Relaxed structures from a DFT study of Ti on Si's site at the Si core of the Lomer edge dislocation in SiC (F-43m)

They can include metastable forms and reference structures, such as a clean host or a free molecule. Learned potentials proposed many of the starting structures, and made any amorphous part.

The defect in the dipole's cell (C280Si279Ti), relaxed in r2SCAN:
560
Lattice="15.3561 -15.482 -1.5404 15.3562 15.482 1.5401 0 0 12.3218" pbc="T T T"
Si 15.313 -13.82 0
C 13.916 -12.652 0
C 16.967 -12.724 0
Si 15.747 -9.396 0
Si 18.826 -9.439 0.001
Si 12.738 -9.319 -0.001
Si 9.729 -9.207 0
C 20.432 -8.351 0
C 14.277 -8.264 0
C 17.312 -8.302 0.001
C 8.188 -8.194 -0.001
C 11.27 -8.207 -0.001
Si 6.648 -5.164 0.003
Si 9.729 -5.165 0.003
Si 12.738 -5.073 0.001
Si 15.733 -4.989 0
Si 18.822 -4.948 0
Si 21.967 -4.879 0
Si 25.121 -4.88 0
C 8.192 -4.184 0.006
C 5.164 -4.077 0.013
C 11.2 -4.061 0.002
C 14.167 -3.907 0
C 17.217 -3.861 0
C 20.341 -3.791 0
C 26.747 -3.791 0
C 23.544 -3.693 0
Si 7.032 -1.037 0.037
Si 9.337 -1.039 0.007
Si 4.174 -0.679 0.002
Si 12.201 -0.679 0
Si 1.123 -0.584 0
Si 15.253 -0.584 0
Si 18.357 -0.516 0
Si 28.731 -0.516 0
Si 21.552 -0.365 0
Si 25.537 -0.365 0
C 15.066 -14.907 1.54
Si 14.074 -11.564 1.54
Si 17.122 -11.631 1.54
C 18.758 -10.557 1.54
C 15.664 -10.489 1.54
C 12.678 -10.374 1.54
Si 8.188 -7.185 1.541
Si 11.275 -7.189 1.541
Si 14.288 -7.196 1.541
Si 17.325 -7.191 1.54
Si 20.435 -7.203 1.54
Si 23.544 -7.207 1.54
C 6.64 -6.18 1.541
C 9.737 -6.18 1.541
C 12.78 -6.12 1.541
C 15.788 -6.081 1.541
C 18.868 -6.074 1.54
C 21.989 -6.035 1.54
Si 8.187 -3.176 1.545
Si 5.248 -3.022 1.545
Si 11.126 -3.018 1.542
Si 14.042 -2.822 1.54
Si 17.098 -2.759 1.54
Si 20.257 -2.667 1.54
Si 26.831 -2.667 1.54
Si 23.544 -2.537 1.54
C 9.604 -2.05 1.544
C 3.928 -1.761 1.541
C 12.446 -1.759 1.541
C 15.466 -1.671 1.541
C 18.56 -1.612 1.54
C 28.527 -1.612 1.54
C 21.772 -1.48 1.54
C 25.316 -1.48 1.54
Si 6.229 1.441 1.545
Si 10.142 1.437 1.541
Si 3.046 1.598 1.541
Si 13.329 1.597 1.54
Si 16.419 1.661 1.54
Si 19.44 1.757 1.54
Si 27.649 1.758 1.54
Si 22.255 2.085 1.54
Si 24.833 2.085 1.54
C 8.187 2.411 1.541
C 4.776 2.661 1.542
C 11.597 2.656 1.541
C 14.763 2.756 1.54
C 17.816 2.829 1.54
C 20.702 3.047 1.54
C 26.387 3.048 1.54
C 23.544 3.322 1.54
Si 6.622 5.947 1.541
Si 9.753 5.946 1.541
Si 12.903 6.039 1.541
Si 15.983 6.083 1.54
Si 18.993 6.162 1.54
Si 22.002 6.275 1.54
C 8.188 7.112 1.541
C 11.299 7.129 1.541
C 14.417 7.176 1.541
C 17.453 7.215 1.54
C 20.46 7.274 1.54
Si 18.986 10.399 1.546
Si 12.908 10.532 1.541
Si 15.995 10.49 1.541
C 14.513 11.62 1.541
C 17.561 11.571 1.542
C 6.769 -2.052 1.562
Si 15.313 -13.82 3.081
C 13.916 -12.652 3.081
C 16.967 -12.724 3.08
Si 15.748 -9.397 3.08
Si 18.826 -9.439 3.08
Si 12.739 -9.32 3.08
Si 9.73 -9.208 3.081
C 20.432 -8.352 3.08
C 14.277 -8.265 3.081
C 17.313 -8.302 3.08
C 8.188 -8.197 3.081
C 11.272 -8.209 3.081
Si 6.648 -5.166 3.081
Si 9.728 -5.165 3.081
Si 12.736 -5.073 3.081
Si 15.732 -4.989 3.081
Si 18.821 -4.948 3.081
Si 21.967 -4.879 3.081
Si 25.121 -4.88 3.081
C 8.188 -4.183 3.081
C 5.174 -4.067 3.081
C 11.198 -4.061 3.081
C 14.165 -3.907 3.081
C 17.216 -3.86 3.081
C 20.34 -3.791 3.081
C 26.747 -3.791 3.081
C 23.544 -3.693 3.081
Si 7.037 -1.037 3.08
Si 9.337 -1.038 3.081
Si 4.176 -0.678 3.081
Si 12.199 -0.678 3.081
Si 1.124 -0.584 3.081
Si 15.251 -0.584 3.081
Si 18.356 -0.516 3.081
Si 28.732 -0.516 3.08
Si 21.551 -0.365 3.081
Si 25.537 -0.365 3.08
C 5.894 0.379 3.081
C 10.479 0.377 3.081
C 2.797 0.514 3.081
C 13.578 0.514 3.08
C 16.665 0.575 3.081
C 19.762 0.672 3.081
C 27.326 0.673 3.08
C 22.726 1.068 3.081
C 24.363 1.068 3.081
Si 8.187 3.579 3.081
Si 4.905 3.766 3.081
Si 11.468 3.761 3.081
Si 14.608 3.849 3.08
Si 17.658 3.917 3.08
Si 20.609 4.099 3.08
Si 26.479 4.1 3.08
Si 23.544 4.287 3.08
C 6.596 4.785 3.081
C 9.779 4.784 3.081
C 12.971 4.921 3.081
C 16.066 4.99 3.08
C 19.054 5.107 3.08
C 22.014 5.269 3.08
C 25.074 5.269 3.08
Si 11.295 8.278 3.081
Si 14.404 8.287 3.081
Si 17.439 8.28 3.082
Si 20.457 8.293 3.081
C 9.742 9.446 3.081
C 12.863 9.406 3.081
C 15.94 9.397 3.081
C 18.947 9.355 3.084
Si 14.633 12.722 3.081
Si 17.688 12.657 3.081
C 16.265 13.81 3.081
C 15.065 -14.907 4.621
Si 14.073 -11.564 4.621
Si 17.122 -11.631 4.62
C 18.756 -10.555 4.618
C 15.664 -10.489 4.621
C 12.678 -10.374 4.621
Si 8.188 -7.185 4.62
Si 11.275 -7.189 4.62
Si 14.289 -7.197 4.621
Si 17.325 -7.192 4.621
Si 20.435 -7.203 4.621
Si 23.544 -7.208 4.621
C 6.64 -6.18 4.62
C 9.737 -6.18 4.62
C 12.78 -6.12 4.62
C 15.789 -6.082 4.621
C 18.868 -6.075 4.621
C 21.989 -6.035 4.621
Si 8.187 -3.176 4.616
Si 5.248 -3.022 4.616
Si 11.126 -3.018 4.62
Si 14.042 -2.822 4.621
Si 17.098 -2.759 4.621
Si 20.257 -2.667 4.621
Si 26.83 -2.667 4.621
Si 23.544 -2.537 4.621
C 6.769 -2.052 4.599
C 9.604 -2.05 4.617
C 3.928 -1.761 4.621
C 12.446 -1.759 4.62
C 15.466 -1.671 4.621
C 18.56 -1.612 4.621
C 28.527 -1.612 4.621
C 21.772 -1.48 4.621
C 25.316 -1.48 4.621
Si 6.229 1.441 4.616
Si 10.142 1.437 4.62
Si 3.046 1.598 4.621
Si 13.329 1.597 4.621
Si 16.419 1.661 4.621
Si 19.44 1.758 4.621
Si 27.649 1.758 4.621
Si 22.256 2.085 4.621
Si 24.833 2.085 4.621
C 8.187 2.411 4.62
C 4.776 2.661 4.619
C 11.597 2.656 4.62
C 14.763 2.756 4.621
C 17.816 2.829 4.621
C 20.702 3.048 4.621
C 26.387 3.048 4.621
C 23.544 3.322 4.621
Si 6.622 5.947 4.62
Si 9.753 5.946 4.621
Si 12.903 6.039 4.62
Si 15.982 6.081 4.62
Si 18.993 6.161 4.621
Si 22.003 6.274 4.621
C 8.188 7.111 4.621
C 11.299 7.129 4.621
C 14.416 7.176 4.621
C 17.451 7.212 4.621
C 20.46 7.272 4.621
Si 18.992 10.404 4.621
Si 12.909 10.533 4.621
Si 15.997 10.491 4.621
C 14.515 11.621 4.621
C 17.565 11.573 4.621
C 5.163 -4.077 6.148
Si 7.032 -1.037 6.124
Si 15.312 -13.821 6.161
C 13.915 -12.652 6.161
C 16.967 -12.724 6.161
Si 15.747 -9.397 6.161
Si 18.827 -9.441 6.161
Si 12.738 -9.319 6.162
Si 9.729 -9.207 6.162
C 20.432 -8.352 6.161
C 14.277 -8.264 6.161
C 17.313 -8.303 6.161
C 8.188 -8.194 6.162
C 11.271 -8.207 6.162
Si 6.648 -5.164 6.159
Si 9.729 -5.165 6.158
Si 12.738 -5.073 6.16
Si 15.733 -4.989 6.161
Si 18.822 -4.948 6.161
Si 21.967 -4.88 6.161
Si 25.121 -4.88 6.161
C 8.192 -4.184 6.155
C 11.2 -4.061 6.159
C 14.167 -3.907 6.161
C 17.217 -3.861 6.161
C 20.341 -3.791 6.161
C 26.747 -3.792 6.161
C 23.544 -3.693 6.161
Si 9.337 -1.039 6.154
Si 4.174 -0.679 6.16
Si 12.201 -0.679 6.161
Si 1.123 -0.584 6.161
Si 15.253 -0.584 6.161
Si 18.357 -0.516 6.161
Si 28.731 -0.516 6.161
Si 21.552 -0.365 6.161
Si 25.537 -0.365 6.161
C 5.891 0.381 6.153
C 10.48 0.377 6.16
C 2.797 0.514 6.161
C 13.579 0.514 6.161
C 16.667 0.575 6.161
C 19.763 0.672 6.161
C 27.326 0.673 6.161
C 22.726 1.068 6.161
C 24.363 1.069 6.161
Si 8.188 3.578 6.16
Si 4.904 3.77 6.156
Si 11.47 3.764 6.16
Si 14.609 3.849 6.161
Si 17.659 3.917 6.161
Si 20.61 4.099 6.161
Si 26.479 4.1 6.161
Si 23.544 4.287 6.161
C 6.596 4.786 6.16
C 9.78 4.783 6.161
C 12.973 4.922 6.16
C 16.067 4.991 6.161
C 19.054 5.107 6.161
C 22.014 5.269 6.161
C 25.075 5.27 6.161
Si 11.295 8.277 6.161
Si 14.404 8.287 6.161
Si 17.439 8.28 6.159
Si 20.457 8.293 6.161
C 9.742 9.446 6.161
C 12.863 9.406 6.161
C 15.94 9.397 6.16
C 18.947 9.355 6.157
Si 14.633 12.722 6.161
Si 17.688 12.657 6.161
C 16.265 13.81 6.161
C 6.747 -2.094 7.59
C 15.061 -14.907 7.701
Si 14.073 -11.564 7.701
Si 17.122 -11.631 7.701
C 18.758 -10.558 7.701
C 15.664 -10.489 7.701
C 12.677 -10.374 7.702
Si 8.187 -7.181 7.702
Si 11.272 -7.185 7.702
Si 14.287 -7.196 7.701
Si 17.325 -7.192 7.701
Si 20.435 -7.203 7.701
Si 23.544 -7.208 7.701
C 6.64 -6.174 7.702
C 9.733 -6.173 7.703
C 12.778 -6.118 7.702
C 15.788 -6.082 7.701
C 18.868 -6.075 7.701
C 21.989 -6.036 7.701
Si 8.189 -3.169 7.69
Si 5.229 -3.034 7.683
Si 11.133 -3.017 7.699
Si 14.046 -2.823 7.701
Si 17.1 -2.76 7.701
Si 20.258 -2.667 7.701
Si 26.829 -2.667 7.701
Si 23.544 -2.537 7.701
C 9.611 -2.046 7.691
C 3.918 -1.765 7.698
C 12.454 -1.759 7.702
C 15.471 -1.672 7.701
C 18.563 -1.612 7.701
C 28.525 -1.612 7.701
C 21.773 -1.481 7.701
C 25.315 -1.48 7.701
Si 6.229 1.448 7.689
Si 10.163 1.434 7.703
Si 3.045 1.598 7.701
Si 13.337 1.596 7.702
Si 16.423 1.661 7.702
Si 19.441 1.757 7.701
Si 27.648 1.758 7.701
Si 22.256 2.085 7.701
Si 24.833 2.085 7.701
C 8.182 2.414 7.702
C 4.774 2.669 7.692
C 11.604 2.66 7.699
C 14.768 2.757 7.701
C 17.818 2.829 7.701
C 20.702 3.048 7.701
C 26.387 3.048 7.701
C 23.545 3.322 7.701
Si 6.622 5.947 7.701
Si 9.753 5.945 7.701
Si 12.904 6.039 7.701
Si 15.983 6.083 7.701
Si 18.994 6.162 7.702
Si 22.003 6.275 7.702
C 8.188 7.111 7.701
C 11.299 7.128 7.701
C 14.417 7.176 7.701
C 17.453 7.215 7.701
C 20.461 7.274 7.702
Si 18.986 10.399 7.695
Si 12.908 10.532 7.701
Si 15.995 10.49 7.7
C 14.513 11.62 7.701
C 17.561 11.571 7.7
Si 15.312 -13.821 9.242
C 13.915 -12.652 9.242
C 16.967 -12.724 9.242
Si 15.747 -9.396 9.241
Si 18.826 -9.44 9.242
Si 12.737 -9.319 9.241
Si 9.729 -9.207 9.242
C 20.431 -8.352 9.242
C 14.277 -8.264 9.241
C 17.313 -8.303 9.241
C 8.187 -8.194 9.242
C 11.27 -8.207 9.241
Si 6.647 -5.157 9.242
Si 9.723 -5.154 9.242
Si 12.736 -5.071 9.241
Si 15.733 -4.989 9.241
Si 18.822 -4.948 9.241
Si 21.967 -4.88 9.241
Si 25.121 -4.88 9.241
C 8.182 -4.161 9.242
C 5.173 -4.058 9.242
C 11.198 -4.056 9.242
C 14.167 -3.907 9.241
C 17.217 -3.861 9.241
C 20.341 -3.791 9.241
C 26.747 -3.792 9.241
C 23.544 -3.693 9.241
Ti 7.007 -1.059 9.241
Si 9.417 -1.01 9.242
Si 4.156 -0.686 9.242
Si 12.229 -0.673 9.242
Si 1.116 -0.585 9.242
Si 15.264 -0.584 9.241
Si 18.361 -0.516 9.241
Si 28.729 -0.516 9.241
Si 21.553 -0.365 9.241
Si 25.536 -0.365 9.241
C 10.56 0.391 9.242
C 2.784 0.512 9.242
C 5.814 0.453 9.242
C 13.605 0.514 9.242
C 16.676 0.575 9.242
C 19.766 0.672 9.241
C 27.324 0.673 9.241
C 22.727 1.068 9.241
C 24.363 1.068 9.241
Si 8.186 3.579 9.242
Si 4.905 3.765 9.242
Si 11.471 3.763 9.242
Si 14.611 3.849 9.242
Si 17.659 3.917 9.242
Si 20.61 4.1 9.242
Si 26.478 4.1 9.242
Si 23.544 4.287 9.242
C 6.595 4.786 9.242
C 9.78 4.782 9.242
C 12.973 4.922 9.242
C 16.068 4.991 9.242
C 19.055 5.107 9.242
C 22.014 5.269 9.242
C 25.074 5.27 9.242
Si 11.295 8.277 9.241
Si 14.404 8.287 9.241
Si 17.441 8.283 9.242
Si 20.458 8.296 9.242
C 9.742 9.446 9.242
C 12.863 9.406 9.241
C 15.941 9.397 9.241
C 18.95 9.361 9.241
Si 14.63 12.722 9.241
Si 17.681 12.655 9.24
C 16.26 13.809 9.241
C 15.065 -14.907 10.782
Si 14.073 -11.564 10.782
Si 17.122 -11.631 10.782
C 18.756 -10.555 10.784
C 15.663 -10.489 10.782
C 12.677 -10.374 10.781
Si 8.187 -7.181 10.781
Si 11.272 -7.185 10.781
Si 14.287 -7.196 10.782
Si 17.325 -7.192 10.782
Si 20.435 -7.203 10.782
Si 23.544 -7.208 10.782
C 6.64 -6.174 10.781
C 9.733 -6.173 10.78
C 12.778 -6.118 10.781
C 15.788 -6.082 10.782
C 18.868 -6.074 10.782
C 21.989 -6.035 10.782
Si 8.189 -3.169 10.793
Si 5.229 -3.034 10.8
Si 11.133 -3.017 10.785
Si 14.046 -2.823 10.782
Si 17.1 -2.76 10.782
Si 20.258 -2.667 10.782
Si 26.83 -2.667 10.782
Si 23.544 -2.537 10.782
C 9.611 -2.046 10.793
C 3.918 -1.764 10.786
C 12.454 -1.759 10.781
C 15.471 -1.672 10.782
C 18.563 -1.612 10.782
C 28.525 -1.613 10.782
C 21.773 -1.481 10.782
C 25.315 -1.481 10.782
Si 6.228 1.448 10.794
Si 10.163 1.434 10.78
Si 3.045 1.598 10.782
Si 13.338 1.596 10.782
Si 16.423 1.661 10.782
Si 19.441 1.757 10.782
Si 27.648 1.758 10.782
Si 22.256 2.085 10.782
Si 24.833 2.085 10.782
C 8.183 2.414 10.782
C 4.773 2.67 10.791
C 11.605 2.661 10.784
C 14.768 2.758 10.782
C 17.818 2.829 10.782
C 20.702 3.048 10.782
C 26.387 3.048 10.782
C 23.544 3.322 10.782
Si 6.621 5.947 10.782
Si 9.753 5.945 10.782
Si 12.904 6.039 10.782
Si 15.983 6.083 10.782
Si 18.994 6.162 10.782
Si 22.002 6.275 10.782
C 8.188 7.111 10.782
C 11.299 7.128 10.782
C 14.417 7.176 10.782
C 17.453 7.215 10.782
C 20.461 7.275 10.782
Si 18.991 10.407 10.782
Si 12.908 10.532 10.782
Si 15.995 10.49 10.782
C 14.513 11.62 10.782
C 17.561 11.572 10.782
C 6.747 -2.094 10.893
C 5.892 0.382 12.33
C 10.48 0.377 12.323
C 2.797 0.514 12.322
C 13.579 0.514 12.322
C 16.667 0.575 12.322
C 19.763 0.672 12.322
C 27.326 0.673 12.322
C 22.726 1.068 12.322
C 24.363 1.068 12.322
Si 8.188 3.579 12.323
Si 4.904 3.77 12.327
Si 11.471 3.764 12.324
Si 14.61 3.85 12.322
Si 17.659 3.917 12.322
Si 20.61 4.1 12.322
Si 26.478 4.1 12.322
Si 23.544 4.287 12.322
C 6.596 4.786 12.323
C 9.78 4.784 12.322
C 12.973 4.922 12.323
C 16.068 4.991 12.322
C 19.054 5.107 12.322
C 22.014 5.269 12.322
C 25.074 5.27 12.322
Si 11.295 8.277 12.322
Si 14.404 8.287 12.322
Si 17.441 8.283 12.322
Si 20.458 8.296 12.322
C 9.742 9.446 12.322
C 12.863 9.406 12.322
C 15.941 9.397 12.322
C 18.95 9.361 12.322
Si 14.631 12.722 12.322
Si 17.681 12.655 12.324
C 16.26 13.809 12.322
